Simulation summary

Crystal; Space group; Case; Theory; Remark; Result
cubic perovskite BaRuO3; Pm-3m, No. 221; uniaxial strain ε = +1% along [111]; revPBE; doubtful; "density of states N(E) averaged over approximately EF ± 0.2 eV 0.517 states/eV per atom; max. atomic spin moment ms 1.117 μB"
monoclinic ordered PtGe0.25Si0.75; Pm, No. 6; uniaxial strain ε = +1.2% along [100]; PBE; -; "density of states N(E) averaged over approximately EF ± 0.2 eV 0.238 states/eV per atom; energy relative to the unstrained structure 1.143 meV per atom; uniaxial normal stress (compression negative) 1.801 GPa"
tetragonal SrCaNb2O6; P4/mmm, No. 123; -; PBE; doubtful; density of states N(E) averaged over approximately EF ± 0.2 eV 0.240 states/eV per atom
monoclinic GeCSi6; Pm, No. 6; -4.5% biaxial (001) strain at constant perpendicular cell length; PBE; -; "density of states N(E) averaged over approximately EF ± 0.2 eV 0.153 states/eV per atom; average in-plane stress (tensile positive) -12.30 GPa"
tetragonal Pb2TiNbO6; P4/mmm, No. 123; constrained to the Pb2TiVO6 lattice; WC; -; density of states N(E) averaged over approximately EF ± 0.2 eV 0.209 states/eV per atom
rhombohedral AuCu6; R-3m, No. 166; -1.5% uniaxial deformation along [0001], cell otherwise fixed; RPBE; -; density of states N(E) averaged over approximately EF ± 0.2 eV 0.300 states/eV per atom
orthorhombic PtCuAsS2; Cmc2_1, No. 36; uniaxial strain ε = -1.2% along [010]; optB88-vdW; doubtful; density of states N(E) averaged over approximately EF ± 0.2 eV 0.087 states/eV per atom
W4AlN5; I4/m; at 3 GPa; r²SCAN; doubtful; density of states N(E) averaged over approximately EF ± 0.2 eV 0.192 states/eV per atom
Si5Ge2Sn3; Cm; -; PBEsol; doubtful: the k-mesh, or the interpolation on it, may be too coarse; density of states N(E) averaged over approximately EF ± 0.2 eV 0.074 states/eV per atom
TiTe2; -; 2D form; PW91; -; density of states N(E) averaged over approximately EF ± 0.2 eV 0.480 states/eV per atom
cubic Hg2Sn; Fm-3m, No. 225; -; LDA; -; "density of states N(E) averaged over approximately EF ± 0.2 eV 0.344 states/eV per atom; Fermi-surface average of vF 11.07 10⁵ m/s; elastic constant C11 53.42 GPa; elastic constant C12 51.26 GPa; elastic constant C44 -2.27 GPa"
NiAgCu2; R-3m; -; revTPSS; -; "density of states N(E) averaged over approximately EF ± 0.2 eV 0.527 states/eV per atom; Fermi-surface average of vF 5.550 10⁵ m/s; spin polarisation near the Fermi level -15.89 %; max. atomic spin moment ms 0.212 μB"
tetragonal TaAg2; I4/mmm, No. 139; pressure: 9 GPa; AM05; -; "density of states N(E) averaged over approximately EF ± 0.2 eV 0.628 states/eV per atom; Fermi-surface average of vF 6.356 10⁵ m/s"
tetragonal CsAgF3; I4/mcm, No. 140; biaxially strained by -2.4% in the (100) plane; PBE; -; "density of states N(E) averaged over approximately EF ± 0.2 eV 0.209 states/eV per atom; energy relative to the unstrained structure 5.545 meV per atom; average in-plane stress (tensile positive) -2.024 GPa"
monoclinic Fe3PtB4; Pm, No. 6; constrained to the Fe3CoB4 lattice; PBEsol; -; "density of states N(E) averaged over approximately EF ± 0.2 eV 0.697 states/eV per atom; spin polarisation near the Fermi level -71.93 %; max. atomic spin moment ms 1.164 μB"
AuNiO2; P-4m2; +2.4% uniaxial strain along [110]; WC; -; density of states N(E) averaged over approximately EF ± 0.2 eV 0.684 states/eV per atom
fcc Sb; Fm-3m; -; rSCAN; -; "density of states N(E) averaged over approximately EF ± 0.2 eV 0.690 states/eV per atom; Fermi-surface average of vF 14.04 10⁵ m/s"
orthorhombic Sn2PbSi5; Cmm2, No. 35; constrained to the Sn2GeSi5 lattice; PBE; -; density of states N(E) averaged over approximately EF ± 0.2 eV 0.093 states/eV per atom
tetragonal Nb2W3; I4/mmm, No. 139; -; LAK; -; density of states N(E) averaged over approximately EF ± 0.2 eV 0.504 states/eV per atom
Ni4CuAl5; P-6m2; -; LDA; -; density of states N(E) averaged over approximately EF ± 0.2 eV 0.376 states/eV per atom
tetragonal CuZnCl4; P-4m2, No. 115; biaxially strained by -1.5% in the (001) plane; PBE+D3; -; "density of states N(E) averaged over approximately EF ± 0.2 eV 0.417 states/eV per atom; spin polarisation near the Fermi level -91.60 %; max. atomic spin moment ms 0.483 μB"
trigonal Li2Ag4Se3; P-3m1, No. 164; -; PBE+D3(BJ); doubtful; density of states N(E) averaged over approximately EF ± 0.2 eV 0.139 states/eV per atom
cubic ordered Mo0.25W0.75; Fm-3m, No. 225; biaxially strained by +1% in the (001) plane; PBE; doubtful: the k-mesh, or the interpolation on it, may be too coarse; "density of states N(E) averaged over approximately EF ± 0.2 eV 0.513 states/eV per atom; Fermi-surface average of vF 5.324 10⁵ m/s"
rhombohedral InPbTe; R-3m, No. 166; pressure: 3 GPa; rev-vdW-DF2; -; density of states N(E) averaged over approximately EF ± 0.2 eV 0.211 states/eV per atom
trigonal ordered Sn0.5Si0.125Ge0.375; P3m1, No. 156; -; LDA; -; density of states N(E) averaged over approximately EF ± 0.2 eV 0.048 states/eV per atom
hexagonal MoTaS4; P-6m2, No. 187; -; r²SCAN; -; density of states N(E) averaged over approximately EF ± 0.2 eV 0.391 states/eV per atom
hexagonal ZnGeN2; P-6m2, No. 187; -; PBE+D3(BJ); -; "density of states N(E) averaged over approximately EF ± 0.2 eV 0.370 states/eV per atom; Fermi-surface average of vF 3.298 10⁵ m/s; elastic constant C11 236.4 GPa; elastic constant C12 268.2 GPa; elastic constant C13 -6.25 GPa; elastic constant C33 85.98 GPa"
rhombohedral Hf2Si3C3Sn2; R3m, No. 160; constrained to the Pb2Si3C3Sn2 lattice; r²SCAN; -; density of states N(E) averaged over approximately EF ± 0.2 eV 0.501 states/eV per atom
cubic GdPtHgMg; F-43m, No. 216; -; r²SCAN; -; "density of states N(E) averaged over approximately EF ± 0.2 eV 0.552 states/eV per atom; Fermi-surface average of vF 7.283 10⁵ m/s; spin polarisation near the Fermi level -0.15 %; max. atomic spin moment ms 7.089 μB"
rhombohedral TiBiFe2O6; R3, No. 146; -; PBEsol; -; "density of states N(E) averaged over approximately EF ± 0.2 eV 0.790 states/eV per atom; spin polarisation near the Fermi level 20.23 %; max. atomic spin moment ms 3.547 μB"
tetragonal ThRh2Si2; I4/mmm, No. 139; +2.4% biaxial (100) strain at constant perpendicular cell length; r²SCAN; -; "density of states N(E) averaged over approximately EF ± 0.2 eV 0.539 states/eV per atom; energy relative to the unstrained structure 23.03 meV per atom; average in-plane stress (tensile positive) 8.399 GPa"
ZrVMn; Imma; +1.5% uniaxial strain along [010]; WC; -; density of states N(E) averaged over approximately EF ± 0.2 eV 0.848 states/eV per atom